{"compound": "a-InGaZnO4 (low density, 5.24 g/cc)", "system": "O atom (bonded to 1 In, 1 Ga and 2 Zn; 3.17 Å from the defect) at an O vacancy holding one H (charge -1; as H on metal; the missing O was bonded to 2 In and 1 Zn; nearest metals In at 1.6 Å, In at 1.8 Å, Zn at 2.2 Å, Zn at 2.6 Å and In at 3.4 Å)", "method": "r2SCAN", "remark": "not checked against measurements; a learned potential made the glass; metals trap two of the electrons, and in HSE06 such forms are almost never as stable as charge +1; without the cell's charged background, about 0.2 eV higher per unit of positive charge; with the core hole its sign may differ", "initial-state O 1s binding-energy shift (relative to its element's mean in the defect-free film) [eV]": 0.11, "initial-state O 1s binding-energy shift (relative to the same atom without the defect) [eV]": 0.56}